Calculated properties

| compound | symmetry | case | functional | remark | result |
|---|---|---|---|---|---|
| monoclinic La4H8BrCl3 | Pm, no. 6 | - | vdW-DF-cx | doubtful: it includes the strain energy of another functional's geometry | excess enthalpy over a mechanical mixture of R-3m LaH2Br and R-3m LaH2Cl 0.692 meV/atom |
| Sr4PbSe5 | I4/m | - | HSE06 | - | a-axis length 9.895 Å; unit-cell edge length c 6.244 Å; crystal density 5.174 g cm⁻³; avg. NN distance rNN 3.118 Å; minimum interatomic distance 3.117 Å |
| FrLuS2 | - | (11-20) film, about 8 Å thick (on the ordered crystal's own axes) | PBEsol | - | theoretical direct gap Eg,dir 2.235 eV |
| stannite AZTS | - | Te_S center, 1 of 16 replaced | r²SCAN | - | theoretical max. energy gap near EF 0.339 eV; theoretical energy gap between occupied and unoccupied states 0.339 eV |
| YZn4Ga2 | Cmmm | - | PBEsol | - | average volume per atom 16.5 Å³ per atom |
| 2H-tungsten(IV) telluride | P6_3/mmc, no. 194 | neutral W_i center, 24-site supercell, μ_Te at the Te-rich limit | rev-vdW-DF2 | - | defect formation enthalpy ΔHf 3.46 eV |
| monoclinic SnGe2SiSe8 | P2, no. 3 | - | HSE06 | - | theoretical E_gap 2.66 eV |
| tetragonal intermetallic Co2NiAg | I4/mmm, no. 139 | Al_Co center, 1 of 18 replaced | PBEsol | - | a-axis length 3.583 Å; unit-cell edge length c 7.525 Å; average bond length at the dopant site (12 nearest neighbors) 2.611 Å; relative variation of the volume per atom 0.622 % |
| rhombohedral BiAlO3 | R3c | Ta substituting for Bi, 1 in 8 | r²SCAN | - | a-axis length 5.348 Å; unit-cell edge length c 13.28 Å; average bond length at the dopant site (6 nearest neighbors) 2.199 Å; relative variation of the volume per atom -1.075 % |
| RbCuC2 | P4/mmm | (110) surface, 6.3 Å film | optB88-vdW | - | electron affinity (EA) 2.30 eV |
| Y8As4PSe3 | R-3m | neutral Se vacancy, 32-atom cell | HSE06 | - | D(E) averaged from about 0.4 eV below to about 0.4 eV above EF 0.276 states/eV per atom |
| (100)-oriented orthorhombic francium gallium phosphide FrGaP surface | Immm, no. 71 | film thickness 3.9 Å | HLE17 | - | IP 4.25 eV |
| intermetallic Ba7Sr4Ca | - | (10-10) film, thickness ≈ 12 Å, indices referred to the ordered cell, Rb substituted for the outermost Ba | HSE06 | - | electron work function 2.21 eV |
| orthorhombic intermetallic MnGaAl | Amm2, no. 38 | Mo_Mn center, 1 of 12 replaced | r²SCAN | - | D(E) averaged from about 0.4 eV below to about 0.4 eV above EF 0.419 states/eV per atom; electron spin polarization in an energy window around EF -17.24 %; net spin magnetisation per cell 22.05 μB; maximum local spin moment 2.809 μB |
| trigonal barium scandium tantalum oxide Ba3Sc2TaO9 | P-3m1, no. 164 | neutral V_Ba center (site 2 of 2), 30-atom supercell | r²SCAN | - | mean outward relaxation of the nearest neighbours around the defect 0.042 Å; maximum displacement of a host atom from its unrelaxed position 0.095 Å |
| tetragonal intermetallic Ta2Ru3Co3 | P4mm, no. 99 | - | TPSS | - | D(E) averaged from about 0.4 eV below to about 0.4 eV above EF 1.094 states/eV per atom |
| hexagonal Ti4AlGeN2 | P-6m2, no. 187 | - | PET-OMat-S (machine-learned potential) | - | compression modulus 152 GPa |
| Zr3TaS8 | R-3m | - | HSE06+D3(BJ) | - | theoretical E_gap 0.00 eV |
| Nb2W2S7Te | P3m1 | Sb substituting for W (site 2 of 2), 1 in 6 | r2SCAN+D3(BJ)-ATM | - | substitution energy 4.25 eV |
| Ba2As | I4/mmm | (100) surface, 7.4 Å film | HSEsol | doubtful: it includes the strain energy of another functional's geometry | surface energy γ 0.45 J/m2 |
| SrMgPt2Si2 | P-3m1 | neutral Sr vacancy, 54-atom cell, from the pure elements | PET-OMAD-S (machine-learned potential) | - | defect formation enthalpy ΔHf 3.54 eV |
| (001)-oriented monoclinic gold tin germanide Au3Sn2Ge2 surface | C2/m, no. 12 | film thickness 18.7 Å | HSE06 | doubtful: it includes the strain energy of another functional's geometry | surface energy γ 0.81 J/m2 |
| La2Fe3 | P-3m1 | (10-10) surface, 10.5 Å film | MS-PBEl | - | electron work function 2.92 eV |
| Mo2GaC MAX phase | P63/mmc | Hf substituting for Mo, 1 in 16 | r²SCAN | - | substitution energy -1.52 eV |